Relaxed structures from a DFT study of an adlayer of acac on Al-terminated Ni2Al3(10-11)

They can include metastable forms and reference structures, such as a clean host or a free molecule. Learned potentials proposed many of the starting structures, and made any amorphous part.

A slab (Al96C30H42Ni48O12), relaxed in rev-vdW-DF2 with the first 80 atoms held:
228
Lattice="14.4624 0 0 -5.5086 13.3723 0 0 0 27.5" pbc="T T F"
Al 3.022 0.398 6
Al 11.372 2.069 6
Al 5.26 3.741 6
Al -0.852 5.412 6
Al 7.498 7.084 6
Al 1.386 8.755 6
Al 9.737 10.427 6
Al 3.625 12.099 6
Al 5.679 1.039 6.108
Al 8.526 1.554 6.054
Al -0.432 2.711 6.108
Al 2.414 3.226 6.054
Al 7.918 4.382 6.108
Al 10.764 4.897 6.054
Al 1.806 6.054 6.108
Al 4.652 6.569 6.054
Al 10.156 7.725 6.108
Al -1.46 8.24 6.054
Al 4.044 9.397 6.108
Al 6.891 9.912 6.054
Al -2.068 11.068 6.108
Al 0.779 11.583 6.054
Al 6.283 12.74 6.108
Al -5.333 13.255 6.054
Ni 1.365 1.507 7.418
Ni 9.716 3.178 7.418
Ni 3.604 4.85 7.418
Ni -2.508 6.521 7.418
Ni 5.842 8.193 7.418
Ni -0.27 9.864 7.418
Ni 8.081 11.536 7.418
Ni 1.969 13.207 7.418
Ni 10.133 0.478 7.528
Ni 4.022 2.149 7.528
Ni 12.372 3.821 7.528
Ni 6.26 5.492 7.528
Ni 0.148 7.164 7.528
Ni 8.498 8.835 7.528
Ni 2.386 10.507 7.528
Ni -3.725 12.178 7.528
Al 5.819 0.945 8.839
Al -0.292 2.617 8.839
Al 8.058 4.288 8.839
Al 1.946 5.96 8.839
Al 10.296 7.631 8.839
Al 4.184 9.303 8.839
Al -1.928 10.974 8.839
Al 6.423 12.646 8.839
Al 2.973 0.43 8.892
Al 8.477 1.587 8.946
Al 11.324 2.102 8.892
Al 2.365 3.258 8.946
Al 5.212 3.773 8.892
Al 10.716 4.929 8.946
Al -0.9 5.445 8.892
Al 4.604 6.601 8.946
Al 7.45 7.116 8.892
Al -1.508 8.273 8.946
Al 1.338 8.788 8.892
Al 6.843 9.944 8.946
Al 9.689 10.459 8.892
Al 0.73 11.616 8.946
Al 3.577 12.131 8.892
Al -5.381 13.287 8.946
Ni 10.275 0.383 10.257
Ni 4.163 2.054 10.257
Ni 12.514 3.726 10.257
Ni 6.402 5.397 10.257
Ni 0.29 7.069 10.257
Ni 8.64 8.74 10.257
Ni 2.529 10.412 10.257
Ni -3.583 12.083 10.257
Ni 12.932 1.025 10.366
Ni 6.82 2.696 10.366
Ni 0.708 4.368 10.366
Ni 9.058 6.04 10.366
Ni 2.946 7.711 10.366
Ni -3.166 9.383 10.366
Ni 5.185 11.054 10.366
Ni -0.927 12.726 10.366
Al 8.6 1.485 11.66
Al 11.263 2.163 11.727
Al 2.497 3.157 11.687
Al 5.141 3.803 11.732
Al 8.03 4.312 11.714
Al 10.844 4.833 11.679
Al 1.937 5.98 11.715
Al 4.757 6.515 11.707
Al -1.354 8.178 11.693
Al 4.16 9.322 11.749
Al 6.971 9.853 11.672
Al 9.623 10.479 11.749
Al 0.867 11.543 11.711
Al 6.371 12.666 11.718
Al -5.234 13.21 11.661
Al 2.947 0.468 11.838
Al 5.747 0.987 11.769
Al -0.341 2.677 11.764
Al -0.965 5.477 11.76
Al 7.41 7.154 11.755
Al 10.218 7.641 11.775
Al 1.321 8.841 11.775
Al -1.936 10.998 11.752
Al 3.503 12.145 11.761
Ni 13.034 0.96 12.982
Ni -3.047 9.278 12.995
Ni 6.986 2.631 13.109
Ni 0.872 4.298 13.135
Ni 9.602 3.192 13.196
Ni 3.543 4.94 13.241
Ni 9.211 5.881 13.166
Ni 3.104 7.598 13.21
Ni -0.282 9.914 13.24
Ni 5.356 10.959 13.187
Ni 8.011 11.625 13.157
Ni 1.838 13.32 13.232
Ni 1.247 1.545 13.273
Ni -2.629 6.564 13.295
Ni 5.794 8.223 13.29
Ni -0.773 12.615 13.265
Al 5.387 3.949 14.334
Al 11.143 1.803 14.351
Al -0.784 5.588 14.418
Al 7.41 6.925 14.402
Al 9.922 10.794 14.376
Al 3.793 12.368 14.37
Al 2.474 3.159 14.515
Al 10.859 4.7 14.541
Al 1.234 8.548 14.479
Al 4.145 9.358 14.506
Al 7.12 9.891 14.495
Al 2.758 0.014 14.554
Al 8.516 1.525 14.599
Al 8.015 4.324 14.617
Al 1.867 5.969 14.578
Al -1.454 8.228 14.608
Al -1.971 10.817 14.641
Al 6.453 12.732 14.613
Al -5.443 13.28 14.608
Al 5.686 0.986 14.673
Al -0.393 2.631 14.689
Al 10.227 7.646 14.723
Al 0.936 11.503 14.707
Al 4.715 6.534 14.763
O 4.872 2.507 15.357
O -1.13 4.145 15.533
O 2.665 11.383 15.47
O 8.541 7.796 15.575
O 13.183 0.084 15.933
O -2.222 9.4 15.925
C 3.578 2.463 16.087
C 11.982 3.82 16.097
C 8.331 9.197 16.053
C 3.142 10.122 16.09
C 11.907 2.267 16.165
C 9.744 9.842 16.15
C 13.262 1.567 16.296
C -3.582 8.822 16.287
C 3.285 0.997 16.427
O 8.285 1.628 16.38
O 8.346 4.458 16.419
O 1.868 5.718 16.367
O 0.258 10.972 16.405
O 5.54 0.286 16.452
C 1.917 9.283 16.453
O 4.54 6.792 16.594
C 4.366 0.253 16.987
H 2.363 0.923 17.021
H 11.195 1.985 16.971
H 2.214 8.399 17.028
C 0.756 9.918 16.967
H 9.735 10.582 16.981
H 4.054 4.309 17.109
H 4.771 11.157 17.099
H 6.596 8.683 17.233
C 3.922 10.495 17.343
C 3.785 3.274 17.354
H 11.879 5.575 17.391
C 7.571 9.175 17.362
C 11.825 4.476 17.453
C 1.842 5.942 17.635
H 0.337 0.98 17.724
C -0.592 1.572 17.684
C 8.177 1.751 17.652
C 8.285 4.248 17.689
C 11.043 8.282 17.693
H 7.387 10.212 17.689
H 10.838 4.202 17.85
H -0.275 6.097 17.82
C 4.213 6.737 17.845
H -2.544 7.619 17.784
H 4.328 9.59 17.814
H -2.038 11.922 17.927
H -0.352 2.598 17.998
H 4.599 2.842 17.968
H 2.863 3.296 17.957
H 8.234 6.366 17.991
H 10.152 7.708 17.983
H 1.947 13.148 17.975
H -1.052 9.547 18.066
H 3.277 11.009 18.078
H 12.576 4.122 18.179
H 0.378 4.517 18.227
H 8.126 8.663 18.172
C 0.025 9.373 18.154
C -1.354 12.749 18.186
C 8.134 2.994 18.296
C 0.565 5.597 18.33
C 2.943 6.421 18.348
H 0.232 8.304 18.291
H 9.167 0.015 18.375
C 8.166 0.476 18.439
H 13.168 1.144 18.427
H -3.301 9.106 18.427
H 6.257 6.723 18.458
H -0.407 12.319 18.529
C 8.468 5.459 18.562
C 5.289 7.047 18.848
H 9.521 5.535 18.879
H 5.36 8.132 19.033
H -1.831 13.327 18.992
H 0.4 9.894 19.054
H 8.072 2.984 19.384
H 0.571 5.865 19.394
H 2.826 6.49 19.43
H 7.915 0.636 19.495
H 7.856 5.401 19.472
H 5.09 6.556 19.809

A slab (Al96C30H42Ni48O12), relaxed in rev-vdW-DF2 with the first 80 atoms held:
228
Lattice="14.4624 0 0 -5.5086 13.3723 0 0 0 27.5" pbc="T T F"
Al 3.022 0.398 6
Al 11.372 2.069 6
Al 5.26 3.741 6
Al -0.852 5.412 6
Al 7.498 7.084 6
Al 1.386 8.755 6
Al 9.737 10.427 6
Al 3.625 12.099 6
Al 5.679 1.039 6.108
Al 8.526 1.554 6.054
Al -0.432 2.711 6.108
Al 2.414 3.226 6.054
Al 7.918 4.382 6.108
Al 10.764 4.897 6.054
Al 1.806 6.054 6.108
Al 4.652 6.569 6.054
Al 10.156 7.725 6.108
Al -1.46 8.24 6.054
Al 4.044 9.397 6.108
Al 6.891 9.912 6.054
Al -2.068 11.068 6.108
Al 0.779 11.583 6.054
Al 6.283 12.74 6.108
Al -5.333 13.255 6.054
Ni 1.365 1.507 7.418
Ni 9.716 3.178 7.418
Ni 3.604 4.85 7.418
Ni -2.508 6.521 7.418
Ni 5.842 8.193 7.418
Ni -0.27 9.864 7.418
Ni 8.081 11.536 7.418
Ni 1.969 13.207 7.418
Ni 10.133 0.478 7.528
Ni 4.022 2.149 7.528
Ni 12.372 3.821 7.528
Ni 6.26 5.492 7.528
Ni 0.148 7.164 7.528
Ni 8.498 8.835 7.528
Ni 2.386 10.507 7.528
Ni -3.725 12.178 7.528
Al 5.819 0.945 8.839
Al -0.292 2.617 8.839
Al 8.058 4.288 8.839
Al 1.946 5.96 8.839
Al 10.296 7.631 8.839
Al 4.184 9.303 8.839
Al -1.928 10.974 8.839
Al 6.423 12.646 8.839
Al 2.973 0.43 8.892
Al 8.477 1.587 8.946
Al 11.324 2.102 8.892
Al 2.365 3.258 8.946
Al 5.212 3.773 8.892
Al 10.716 4.929 8.946
Al -0.9 5.445 8.892
Al 4.604 6.601 8.946
Al 7.45 7.116 8.892
Al -1.508 8.273 8.946
Al 1.338 8.788 8.892
Al 6.843 9.944 8.946
Al 9.689 10.459 8.892
Al 0.73 11.616 8.946
Al 3.577 12.131 8.892
Al -5.381 13.287 8.946
Ni 10.275 0.383 10.257
Ni 4.163 2.054 10.257
Ni 12.514 3.726 10.257
Ni 6.402 5.397 10.257
Ni 0.29 7.069 10.257
Ni 8.64 8.74 10.257
Ni 2.529 10.412 10.257
Ni -3.583 12.083 10.257
Ni 12.932 1.025 10.366
Ni 6.82 2.696 10.366
Ni 0.708 4.368 10.366
Ni 9.058 6.04 10.366
Ni 2.946 7.711 10.366
Ni -3.166 9.383 10.366
Ni 5.185 11.054 10.366
Ni -0.927 12.726 10.366
Al 8.625 1.48 11.674
Al 11.289 2.149 11.706
Al 2.451 3.124 11.677
Al 5.147 3.806 11.72
Al 8.073 4.29 11.652
Al 10.867 4.857 11.668
Al 1.907 5.967 11.697
Al 4.752 6.514 11.664
Al 10.238 7.664 11.744
Al -1.348 8.2 11.67
Al 6.974 9.843 11.697
Al 9.611 10.492 11.747
Al -1.924 11.007 11.738
Al 0.88 11.543 11.713
Al 3.509 12.158 11.739
Al 6.396 12.653 11.711
Al -5.237 13.206 11.676
Al 2.94 0.467 11.811
Al 5.75 0.977 11.765
Al -0.367 2.636 11.762
Al -0.967 5.482 11.773
Al 7.419 7.125 11.845
Al 1.312 8.841 11.762
Al 4.174 9.334 11.755
Ni -3.043 9.314 12.979
Ni 13.058 0.891 13.134
Ni 6.985 2.616 13.081
Ni 9.686 3.202 13.146
Ni 3.078 7.625 13.121
Ni 0.767 4.265 13.169
Ni 3.492 4.833 13.154
Ni 9.206 5.959 13.152
Ni -0.268 9.917 13.229
Ni 5.348 10.964 13.214
Ni 8.017 11.652 13.223
Ni -0.74 12.61 13.25
Ni 1.226 1.537 13.283
Ni -2.59 6.635 13.255
Ni 1.854 13.336 13.27
Ni 5.847 8.199 13.357
Al 11.244 1.908 14.314
Al 5.302 3.82 14.348
Al 8.046 4.3 14.33
Al 9.968 10.84 14.361
Al 3.676 12.306 14.362
Al 2.806 0.019 14.48
Al 2.44 3.136 14.547
Al 10.864 4.866 14.476
Al -0.693 5.776 14.489
Al 1.919 5.958 14.46
Al 4.655 6.468 14.466
Al 1.194 8.465 14.479
Al 4.172 9.296 14.528
Al 7.157 9.905 14.544
Al -1.492 8.317 14.584
Al -1.942 10.857 14.624
Al 6.332 12.683 14.591
Al 5.715 0.943 14.7
Al 8.583 1.588 14.653
Al -0.411 2.713 14.672
Al 7.456 6.963 14.703
Al 10.264 7.776 14.678
Al 0.921 11.458 14.728
Al -5.382 13.297 14.731
O 4.913 2.446 15.454
O 12.353 2.846 15.467
O 2.648 11.271 15.496
O 5.469 5.23 15.582
O 8.659 7.948 15.641
O -2.147 9.473 15.957
C 3.566 2.373 16.079
C 11.872 4.097 16.103
C 8.44 9.339 16.126
C 3.107 9.991 16.097
C 9.861 9.949 16.176
C 7.695 4.469 16.32
C 6.756 5.665 16.253
C -3.498 8.893 16.28
C 3.31 0.891 16.38
O 8.099 2.134 16.445
O 0.336 3.259 16.356
H 8.762 4.774 16.379
C 1.865 9.16 16.434
O 0.263 10.898 16.431
O 6.209 12.656 16.421
O 5.582 0.214 16.463
C -1.378 4.918 16.483
O 0.04 0.073 16.571
H 2.37 0.765 16.921
C -0.148 4.363 16.874
C 4.393 0.167 16.966
C 7.555 3.178 16.969
H -1.655 5.826 17.03
H 2.148 8.258 16.996
C 0.73 9.827 16.975
H 9.915 10.704 16.989
H 10.275 3.031 17.128
H 3.877 4.206 17.218
H 4.78 10.88 17.165
H 9.536 0.241 17.389
C 3.583 3.158 17.382
C 11.112 3.705 17.366
H 1.715 5.328 17.384
H 5.682 7.184 17.377
H 6.713 8.984 17.428
C 3.869 10.302 17.375
C 7.737 9.38 17.472
C 6.149 13.307 17.537
C 6.326 6.307 17.558
C -3.378 8.247 17.648
H -2.51 7.569 17.707
C 14.113 0.385 17.761
H 2.57 3.148 17.804
C 0.737 5.096 17.84
H 7.667 10.438 17.776
H 10.708 4.604 17.861
H 10.181 7.657 17.865
H 4.171 9.36 17.861
H -2.068 11.896 17.966
H 4.26 2.706 18.125
H 11.783 3.187 18.076
H 7.205 6.641 18.128
H 3.235 10.867 18.085
C 10.306 0.114 18.165
C 12.784 0.419 18.199
H 5.746 5.61 18.19
H 0.268 6.026 18.184
H 0.057 8.187 18.187
C 0.009 9.285 18.171
H -1.034 9.613 18.188
C -1.321 12.68 18.179
H 6.466 1.932 18.339
C 6.881 2.947 18.282
H 8.294 8.838 18.259
H 1.253 1.643 18.433
H 6.124 3.703 18.503
H -3.271 9.003 18.454
H -0.382 12.204 18.477
H 0.928 4.454 18.716
C 0.718 0.739 18.76
H 10.295 0.98 18.841
H 4.527 12.593 18.75
H -4.057 13.293 18.825
H -1.715 13.297 19.003
H 7.667 3.04 19.057
H 0.525 9.644 19.08
H 12.616 0.828 19.195
H 0.295 0.914 19.757

A slab (Al96C35H49Ni48O14), relaxed in rev-vdW-DF2 with the first 80 atoms held:
242
Lattice="14.4624 0 0 -5.5086 13.3723 0 0 0 27.5" pbc="T T F"
Al 3.022 0.398 6
Al 11.372 2.069 6
Al 5.26 3.741 6
Al -0.852 5.412 6
Al 7.498 7.084 6
Al 1.386 8.755 6
Al 9.737 10.427 6
Al 3.625 12.099 6
Al 5.679 1.039 6.108
Al 8.526 1.554 6.054
Al -0.432 2.711 6.108
Al 2.414 3.226 6.054
Al 7.918 4.382 6.108
Al 10.764 4.897 6.054
Al 1.806 6.054 6.108
Al 4.652 6.569 6.054
Al 10.156 7.725 6.108
Al -1.46 8.24 6.054
Al 4.044 9.397 6.108
Al 6.891 9.912 6.054
Al -2.068 11.068 6.108
Al 0.779 11.583 6.054
Al 6.283 12.74 6.108
Al -5.333 13.255 6.054
Ni 1.365 1.507 7.418
Ni 9.716 3.178 7.418
Ni 3.604 4.85 7.418
Ni -2.508 6.521 7.418
Ni 5.842 8.193 7.418
Ni -0.27 9.864 7.418
Ni 8.081 11.536 7.418
Ni 1.969 13.207 7.418
Ni 10.133 0.478 7.528
Ni 4.022 2.149 7.528
Ni 12.372 3.821 7.528
Ni 6.26 5.492 7.528
Ni 0.148 7.164 7.528
Ni 8.498 8.835 7.528
Ni 2.386 10.507 7.528
Ni -3.725 12.178 7.528
Al 5.819 0.945 8.839
Al -0.292 2.617 8.839
Al 8.058 4.288 8.839
Al 1.946 5.96 8.839
Al 10.296 7.631 8.839
Al 4.184 9.303 8.839
Al -1.928 10.974 8.839
Al 6.423 12.646 8.839
Al 2.973 0.43 8.892
Al 8.477 1.587 8.946
Al 11.324 2.102 8.892
Al 2.365 3.258 8.946
Al 5.212 3.773 8.892
Al 10.716 4.929 8.946
Al -0.9 5.445 8.892
Al 4.604 6.601 8.946
Al 7.45 7.116 8.892
Al -1.508 8.273 8.946
Al 1.338 8.788 8.892
Al 6.843 9.944 8.946
Al 9.689 10.459 8.892
Al 0.73 11.616 8.946
Al 3.577 12.131 8.892
Al -5.381 13.287 8.946
Ni 10.275 0.383 10.257
Ni 4.163 2.054 10.257
Ni 12.514 3.726 10.257
Ni 6.402 5.397 10.257
Ni 0.29 7.069 10.257
Ni 8.64 8.74 10.257
Ni 2.529 10.412 10.257
Ni -3.583 12.083 10.257
Ni 12.932 1.025 10.366
Ni 6.82 2.696 10.366
Ni 0.708 4.368 10.366
Ni 9.058 6.04 10.366
Ni 2.946 7.711 10.366
Ni -3.166 9.383 10.366
Ni 5.185 11.054 10.366
Ni -0.927 12.726 10.366
Al 10.84 4.831 11.646
Al 8.63 1.491 11.672
Al 2.498 3.147 11.691
Al 5.154 3.789 11.739
Al 8.03 4.298 11.72
Al -0.979 5.475 11.723
Al 1.937 5.969 11.715
Al 4.752 6.5 11.693
Al 7.396 7.162 11.735
Al 10.201 7.663 11.747
Al -1.353 8.198 11.67
Al 4.152 9.313 11.733
Al 6.966 9.864 11.671
Al 9.602 10.509 11.722
Al -1.943 11.007 11.744
Al 0.865 11.533 11.709
Al 3.493 12.162 11.707
Al 6.402 12.68 11.709
Al -5.25 13.233 11.7
Al 2.94 0.471 11.824
Al 5.76 0.987 11.758
Al 11.3 2.143 11.801
Al -0.342 2.652 11.784
Al 1.32 8.842 11.768
Ni -3.071 9.296 12.975
Ni 7.036 2.601 13.136
Ni 0.896 4.286 13.135
Ni 9.183 5.906 13.106
Ni 9.643 3.184 13.228
Ni 3.566 4.908 13.24
Ni -2.629 6.646 13.204
Ni 3.098 7.57 13.18
Ni -0.3 9.914 13.228
Ni 5.318 10.96 13.165
Ni 7.993 11.66 13.197
Ni -0.761 12.614 13.235
Ni 1.841 13.301 13.22
Ni 13.054 0.985 13.269
Ni 1.233 1.527 13.334
Ni 5.787 8.22 13.267
Al 5.427 3.936 14.34
Al -0.7 5.757 14.307
Al 9.9 10.741 14.329
Al 3.644 12.245 14.317
Al 10.841 4.839 14.395
Al 7.402 6.904 14.374
Al 1.173 8.464 14.434
Al 2.811 0.032 14.51
Al 2.506 3.13 14.529
Al 4.12 9.31 14.479
Al 7.09 9.881 14.48
Al 6.273 12.694 14.519
Al 5.715 0.994 14.627
Al 8.6 1.464 14.638
Al 11.243 1.955 14.558
Al 8.052 4.311 14.623
Al 1.934 5.926 14.608
Al -1.514 8.283 14.589
Al -2.004 10.844 14.618
Al -0.381 2.766 14.704
Al 4.733 6.519 14.716
Al 10.222 7.676 14.705
Al 0.887 11.475 14.729
Al -5.377 13.219 14.762
O 4.935 2.5 15.385
O -1.194 4.346 15.386
O 8.529 7.78 15.539
O 2.62 11.288 15.518
O -2.254 9.43 15.928
C 11.941 4.302 16.01
C 8.3 9.168 16.03
C 3.635 2.432 16.091
C 9.704 9.823 16.114
C 3.073 9.981 16.07
O 5.584 0.204 16.345
C -3.606 8.834 16.311
O 6.363 12.542 16.305
C 3.348 0.962 16.416
O 8.192 1.524 16.429
O 8.479 4.471 16.411
O 1.818 5.684 16.4
C 1.832 9.147 16.39
O 0.222 10.878 16.412
C 11.704 2.82 16.459
O 4.508 6.772 16.53
O -0.45 2.31 16.596
O -5.334 13.001 16.593
H -2.111 6.255 16.783
C 4.425 0.183 16.923
H 2.114 8.245 16.946
C 0.693 9.795 16.932
H 9.677 10.588 16.913
H 2.418 0.874 16.991
H 10.795 2.799 17.083
C 11.884 5.321 17.13
C 12.892 2.437 17.202
H 4.101 4.256 17.154
H 6.558 8.635 17.182
H 4.797 10.735 17.169
C 7.536 9.114 17.335
C 3.827 3.217 17.376
H 10.84 5.559 17.361
C 3.843 10.224 17.357
H 4.191 12.841 17.547
C 6.332 12.783 17.567
C 7.905 1.769 17.656
C 8.343 4.254 17.678
C 1.909 5.811 17.68
H 7.36 10.139 17.698
C 4.268 6.654 17.796
C -3.467 8.441 17.77
H 4.069 9.255 17.824
H -1.883 11.788 17.828
C 8.802 12.797 17.825
H 4.638 2.773 17.988
H 2.9 3.226 17.972
H 8.543 6.362 18.034
H -2.582 7.824 17.979
H -0.04 8.114 18.044
H 1.942 13.057 17.967
H 0.534 4.262 18.146
H 12.383 5.021 18.067
H 10.108 7.882 18.098
H 8.078 8.568 18.131
C -0.03 9.212 18.107
H 3.245 10.815 18.078
C -1.241 12.64 18.102
H -0.161 5.882 18.201
H 6.347 6.568 18.243
H -1.054 9.588 18.174
C 5.021 13.165 18.18
H 10.462 0.892 18.256
C 8.002 3.032 18.26
C 7.498 12.723 18.33
C 3.03 6.307 18.35
H -3.401 9.349 18.405
H -0.272 12.235 18.406
C 7.473 0.62 18.535
C 0.737 5.299 18.457
H -3.828 11.939 18.515
C 8.614 5.421 18.593
C 12.924 2.404 18.703
C 5.42 6.876 18.736
H 1.534 0.306 18.822
C -4.532 12.727 18.814
H 6.467 0.818 18.934
H -1.717 13.171 18.939
H 9.63 5.347 19.016
H 5.529 7.941 18.997
H 0.526 9.474 19.026
H -0.636 1.904 19.077
H 12.025 1.944 19.13
H 12.934 3.451 19.055
H 4.909 12.752 19.194
H 7.827 3.053 19.338
H 8.147 0.524 19.401
H 7.917 5.43 19.442
H 2.982 6.295 19.439
H 7.389 12.731 19.415
H 0.898 5.341 19.542
H 5.284 6.311 19.668
H -4.892 12.514 19.829

A slab (Al96C35H49Ni48O14), relaxed in rev-vdW-DF2 with the first 80 atoms held:
242
Lattice="14.4624 0 0 -5.5086 13.3723 0 0 0 27.5" pbc="T T F"
Al 3.022 0.398 6
Al 11.372 2.069 6
Al 5.26 3.741 6
Al -0.852 5.412 6
Al 7.498 7.084 6
Al 1.386 8.755 6
Al 9.737 10.427 6
Al 3.625 12.099 6
Al 5.679 1.039 6.108
Al 8.526 1.554 6.054
Al -0.432 2.711 6.108
Al 2.414 3.226 6.054
Al 7.918 4.382 6.108
Al 10.764 4.897 6.054
Al 1.806 6.054 6.108
Al 4.652 6.569 6.054
Al 10.156 7.725 6.108
Al -1.46 8.24 6.054
Al 4.044 9.397 6.108
Al 6.891 9.912 6.054
Al -2.068 11.068 6.108
Al 0.779 11.583 6.054
Al 6.283 12.74 6.108
Al -5.333 13.255 6.054
Ni 1.365 1.507 7.418
Ni 9.716 3.178 7.418
Ni 3.604 4.85 7.418
Ni -2.508 6.521 7.418
Ni 5.842 8.193 7.418
Ni -0.27 9.864 7.418
Ni 8.081 11.536 7.418
Ni 1.969 13.207 7.418
Ni 10.133 0.478 7.528
Ni 4.022 2.149 7.528
Ni 12.372 3.821 7.528
Ni 6.26 5.492 7.528
Ni 0.148 7.164 7.528
Ni 8.498 8.835 7.528
Ni 2.386 10.507 7.528
Ni -3.725 12.178 7.528
Al 5.819 0.945 8.839
Al -0.292 2.617 8.839
Al 8.058 4.288 8.839
Al 1.946 5.96 8.839
Al 10.296 7.631 8.839
Al 4.184 9.303 8.839
Al -1.928 10.974 8.839
Al 6.423 12.646 8.839
Al 2.973 0.43 8.892
Al 8.477 1.587 8.946
Al 11.324 2.102 8.892
Al 2.365 3.258 8.946
Al 5.212 3.773 8.892
Al 10.716 4.929 8.946
Al -0.9 5.445 8.892
Al 4.604 6.601 8.946
Al 7.45 7.116 8.892
Al -1.508 8.273 8.946
Al 1.338 8.788 8.892
Al 6.843 9.944 8.946
Al 9.689 10.459 8.892
Al 0.73 11.616 8.946
Al 3.577 12.131 8.892
Al -5.381 13.287 8.946
Ni 10.275 0.383 10.257
Ni 4.163 2.054 10.257
Ni 12.514 3.726 10.257
Ni 6.402 5.397 10.257
Ni 0.29 7.069 10.257
Ni 8.64 8.74 10.257
Ni 2.529 10.412 10.257
Ni -3.583 12.083 10.257
Ni 12.932 1.025 10.366
Ni 6.82 2.696 10.366
Ni 0.708 4.368 10.366
Ni 9.058 6.04 10.366
Ni 2.946 7.711 10.366
Ni -3.166 9.383 10.366
Ni 5.185 11.054 10.366
Ni -0.927 12.726 10.366
Al 10.84 4.831 11.646
Al 8.63 1.491 11.672
Al 2.498 3.148 11.691
Al 5.154 3.789 11.739
Al 8.03 4.298 11.72
Al -0.979 5.475 11.723
Al 1.936 5.969 11.715
Al 4.752 6.5 11.693
Al 7.396 7.162 11.735
Al 10.201 7.663 11.747
Al -1.353 8.198 11.67
Al 4.152 9.313 11.733
Al 6.966 9.864 11.671
Al 9.602 10.509 11.722
Al -1.943 11.007 11.744
Al 0.865 11.533 11.709
Al 3.493 12.162 11.707
Al 6.402 12.68 11.709
Al -5.25 13.233 11.7
Al 2.94 0.471 11.824
Al 5.76 0.986 11.758
Al 11.3 2.143 11.801
Al -0.342 2.652 11.784
Al 1.32 8.842 11.768
Ni -3.071 9.295 12.975
Ni 7.036 2.601 13.136
Ni 0.897 4.286 13.136
Ni 9.184 5.906 13.106
Ni 9.643 3.184 13.228
Ni 3.566 4.908 13.24
Ni -2.629 6.646 13.205
Ni 3.099 7.57 13.18
Ni -0.3 9.914 13.228
Ni 5.318 10.96 13.165
Ni 7.993 11.659 13.197
Ni -0.761 12.614 13.235
Ni 1.841 13.301 13.22
Ni 13.054 0.985 13.269
Ni 1.233 1.527 13.334
Ni 5.787 8.22 13.267
Al 5.427 3.936 14.341
Al -0.7 5.757 14.307
Al 9.9 10.741 14.329
Al 3.644 12.245 14.317
Al 10.841 4.839 14.395
Al 7.402 6.904 14.375
Al 1.174 8.464 14.434
Al 2.811 0.032 14.51
Al 2.506 3.13 14.528
Al 4.12 9.311 14.479
Al 7.09 9.881 14.48
Al 6.273 12.694 14.519
Al 5.715 0.994 14.627
Al 8.6 1.463 14.638
Al 11.243 1.955 14.559
Al 8.052 4.311 14.623
Al 1.934 5.926 14.608
Al -1.513 8.283 14.589
Al -2.004 10.844 14.618
Al -0.38 2.766 14.704
Al 4.733 6.519 14.717
Al 10.223 7.676 14.705
Al 0.887 11.476 14.729
Al -5.377 13.218 14.762
O 4.935 2.5 15.385
O -1.194 4.345 15.386
O 8.529 7.779 15.539
O 2.62 11.288 15.518
O -2.254 9.429 15.929
C 11.941 4.302 16.01
C 8.3 9.168 16.03
C 3.635 2.432 16.091
C 9.704 9.822 16.113
C 3.072 9.981 16.07
O 5.584 0.204 16.345
C -3.606 8.833 16.311
O 6.365 12.542 16.305
C 3.349 0.962 16.417
O 8.192 1.523 16.429
O 8.478 4.469 16.412
O 1.82 5.684 16.4
C 1.832 9.147 16.39
O 0.221 10.877 16.411
C 11.705 2.82 16.46
O 4.511 6.773 16.532
O -0.45 2.31 16.596
O -5.332 13.001 16.593
H -2.112 6.256 16.781
C 4.426 0.184 16.923
H 2.114 8.245 16.946
C 0.693 9.794 16.931
H 9.676 10.588 16.912
H 2.419 0.874 16.992
H 10.796 2.799 17.083
C 11.884 5.321 17.129
C 12.893 2.437 17.202
H 4.1 4.256 17.153
H 6.558 8.635 17.181
H 4.796 10.734 17.171
C 7.535 9.114 17.334
C 3.825 3.218 17.376
H 10.84 5.559 17.36
C 3.842 10.225 17.358
H 4.193 12.838 17.548
C 6.334 12.783 17.568
C 7.905 1.767 17.656
C 8.341 4.252 17.678
C 1.91 5.812 17.681
H 7.36 10.139 17.697
C 4.269 6.657 17.798
C -3.468 8.44 17.77
H 4.068 9.256 17.825
H -1.882 11.788 17.827
C 8.804 12.796 17.825
H 4.636 2.775 17.988
H 2.899 3.226 17.971
H 8.54 6.36 18.035
H -2.583 7.824 17.98
H -0.07 8.111 18.019
H 1.943 13.054 17.967
H 0.534 4.264 18.146
H 12.383 5.022 18.067
H 10.107 7.881 18.097
H 8.077 8.567 18.13
C -0.033 9.207 18.103
H 3.244 10.816 18.078
C -1.24 12.639 18.102
H -0.161 5.883 18.199
H -1.048 9.603 18.186
C 5.023 13.165 18.18
H 10.463 0.892 18.253
C 8 3.03 18.261
H 6.346 6.573 18.25
C 7.5 12.722 18.33
C 3.03 6.309 18.351
H -3.403 9.349 18.405
H -0.271 12.234 18.405
C 7.474 0.618 18.535
C 0.737 5.301 18.457
H -3.827 11.935 18.515
C 8.612 5.419 18.593
C 12.925 2.403 18.703
C 5.418 6.882 18.739
H 1.537 0.302 18.822
C -4.53 12.724 18.814
H 6.469 0.815 18.935
H -1.715 13.171 18.939
H 9.628 5.347 19.015
H 5.526 7.949 18.998
H 0.536 9.438 19.022
H -0.635 1.903 19.077
H 12.026 1.942 19.13
H 12.935 3.45 19.055
H 4.911 12.754 19.194
H 7.824 3.051 19.338
H 8.149 0.521 19.4
H 7.915 5.428 19.443
H 2.98 6.298 19.44
H 7.391 12.729 19.415
H 0.897 5.343 19.542
H 5.281 6.32 19.673
H -4.89 12.511 19.828
